{"formula": "tetragonal LaIrSnGe2", "sg": "I4mm", "xc": "DFT-r2SCAN", "net magnetic moment μ [μB per atom]": 0.00}
{"formula": "monoclinic AlCr2SeCl7", "sg": "Cm", "case": "double counting: following, kelvin: 600", "xc": "PBEsol+DMFT at 600 K, paramagnetic", "paramagnetic DFT+DMFT gap [eV]": 1.9, "largest long-lived local moment of the paramagnet along a single axis from dynamical mean-field theory [μB]": 3.1, "largest DMFT instantaneous local moment m_inst along the spin quantisation axis [μB]": 3.30}